With r2SCAN, we obtain for CaLaMg14 (P-6m2) a 450 nm reflectance of 82 %, a 550 nm reflectance of 83 %, a 633 nm reflectance of 84 % and a 650 nm reflectance of 84 %. Calculations on LaNiSb2 (No. 129) with r2SCAN yield a 450 nm reflectance of 40 %, a 550 nm reflectance of 49 %, a 633 nm reflectance of 43 % and a 650 nm reflectance of 43 %. With r2SCAN, we obtain for Er10Ru10C19 (No. 8) a 450 nm reflectance of 43 %, a 550 nm reflectance of 42 %, a 633 nm reflectance of 42 % and a 650 nm reflectance of 42 %. Calculations on Y3TiGa12 (No. 123) with r2SCAN yield a 450 nm reflectance of 66 %, a 550 nm reflectance of 66 %, a 633 nm reflectance of 66 % and a 650 nm reflectance of 66 %. Calculations on BaYbMgAs2 (No. 36) with r2SCAN+rVV10 yield a 450 nm reflectance of 35 %, a 550 nm reflectance of 32 %, a 633 nm reflectance of 28 % and a 650 nm reflectance of 27 %. With r2SCAN, we obtain for Ca5RhAg4 (No. 123) a 450 nm reflectance of 60 %, a 550 nm reflectance of 66 %, a 633 nm reflectance of 68 % and a 650 nm reflectance of 69 %. With r2SCAN, we obtain for Pd3Ga2 (No. 139) a 450 nm reflectance of 39 %, a 550 nm reflectance of 50 %, a 633 nm reflectance of 67 % and a 650 nm reflectance of 69 %. Calculations on YRhGe3 (P2/m) with r2SCAN yield a 450 nm reflectance of 46 %, a 550 nm reflectance of 45 %, a 633 nm reflectance of 45 % and a 650 nm reflectance of 45 %.